Benchmark for ThCr2Si2-type SrPd2Sb2

### Lattice constant c
| source | value | notes |
|---|---|---|
| PBEsol | 10.89 Å | calculated |
| r2SCAN | 11.02 Å | calculated |
| experiment | 10.737 Å | high-temperature form, ThCr2Si2 type |

### Band gap
| source | value | notes |
|---|---|---|
| PBEsol | 0.00 eV | calculated |
| revTPSS | 0.00 eV | calculated |
| r2SCAN | 0.00 eV | calculated |
| PBE | 0.00 eV | calculated |
| HSE06 | 0.00 eV | calculated |
| LDA | 0.00 eV | calculated |
| MS2 | 0.00 eV | calculated |
| HSE06 with spin-orbit coupling | 0.00 eV | calculated |
| rev-vdW-DF2 | 0.00 eV | calculated |
| r2SCAN+rVV10 | 0.00 eV | calculated |
| experiment | 0 eV | ThCr2Si2 type, a metal, no gap |

### Lattice constant a
| source | value | notes |
|---|---|---|
| PBEsol | 4.614 Å | calculated |
| r2SCAN | 4.649 Å | calculated |
| experiment | 4.588 Å | high-temperature form, ThCr2Si2 type |